Within r2SCAN+rVV10, an F atom (bonded to Si of the surface) of reacted HF (split into F (on Si) and H (on Si)) on clean NiSi(010) (Pnma setting, b the shortest axis) (areal coverage of 0.89 per square nanometer) (remark: the thin slab distorts; the surface is metastable, as it has a lower form; other products may be lower) is found to have a bond length F-Si (to the surface) of 1.61 Å and a height above the adsorbate-free surface's top heavy atom of 1.6 Å.
Within r2SCAN+rVV10, an F atom (in F3Si; bonded to Si, and to W of the surface; one of 2 alike) of reacted SiF4 (split into F3Si (on W) and F (on W)) on bare W(110) (coverage 0.88 per nm²) (remark: other products may be lower) is found to have a bond length F-Si of 1.66 Å, a bond length F-W (to the surface) of 2.41 Å and a height above the adsorbate-free surface's top heavy atom of 2.4 Å.
Within r2SCAN+rVV10, an F atom (bonded to Si of the surface; level with the adsorbate-free surface's top heavy atom) of reacted F2 (split into 2 × F (on Si)) on dehydrated amorphous SiO₂ surface exposing strained silicon atoms and bearing 1.4 free OH groups per square nanometer (areal coverage of 0.69 per square nanometer) (remark: one small patch, and a learned potential made the glass; the surface is metastable, as it has a lower form; other products may be lower) is found to have a bond length F-Si (to the surface) of 1.57 Å.
A vacancy of Si next to interstitial F in diamond cubic Si in Fd-3m (charge +1, Cs symmetry) was studied in PBEsol at r2SCAN's lattice (remark: the structure may be metastable in r2SCAN), where its bond length F-Si (at the defect, 64-site cell, one k-point) equals 1.679 Å.
A C-site vacancy next to C-site F in 4H-SiC in P6₃mc, No. 186 (4H structure, charge state -1, defect point group C1) was studied in r2SCAN, where its bond length F-Si (at the defect) equals 1.614 Å and its net spin moment equals 0 μB.
Hf-site Ti next to O-site F in zircon-type HfSiO₄ (Cs-symmetric defect, net charge +1) was studied in HSE06 at r2SCAN's lattice, where its bond length F-Si (at the defect) equals 1.648 Å.
Within r2SCAN+rVV10, an F atom (in F3Si; bonded to Si; one of 3 alike) of reacted SiF4 (split into F3Si (on N) and F (on Si)) on a-Si₃N₄ surface at coverages of 4.3 nm⁻² for NH₂ and 4.3 nm⁻² for NH (areal coverage of 0.86 per square nanometer) (remark: one small patch, and a learned potential made the glass; the surface is metastable, as it has a lower form; other products may be lower) is found to have a bond length F-Si of 1.59 Å and a height above the adsorbate-free surface's top heavy atom of 0.8 Å.
An F atom (bonded to Si; one of 2 alike) of intact adsorbed SiF2 on Ir(111) surface with a 1/4 ML (2×2) oxygen overlayer in fcc hollow sites (areal coverage of 0.98 per square nanometer) was studied in r2SCAN+rVV10 (remark: a bond of the surface opens), where its bond length F-Si equals 1.58 Å and its height above the adsorbate-free surface's top heavy atom equals 2.0 Å.
An F atom (bonded to Si) of intact adsorbed SiF4 on amorphous HfO₂ surface at a coverage of 6.7 OH per nm² (areal coverage of 0.84 per square nanometer) was studied in r2SCAN+rVV10 (remark: one small patch, and a learned potential made the glass), where its bond length F-Si equals 1.63 Å and its height above the adsorbate-free surface's top heavy atom equals 1.3 Å.
Within r2SCAN+rVV10, an F atom (in F3Si; bonded to Si; one of 2 alike) of reacted SiF4 (split into F3Si (on Al and N) and F (on Al)) on pristine AlN (101̄0) facet (areal coverage of 1.08 per square nanometer) (remark: other products may be lower) is found to have a bond length F-Si of 1.56 Å and a height above the adsorbate-free surface's top heavy atom of 2.6 Å.
Within r2SCAN+rVV10, an F atom (bonded to Si of the surface) of reacted WF6 (split into F5W (on Co and Si) and F (on Si)) on pristine CoSi₂(111) terminated by a complete Si–Co–Si triple layer (areal coverage of 0.91 per square nanometer) (remark: other products may be lower) is found to have a bond length F-Si (to the surface) of 1.62 Å and a height above the adsorbate-free surface's top heavy atom of 1.6 Å.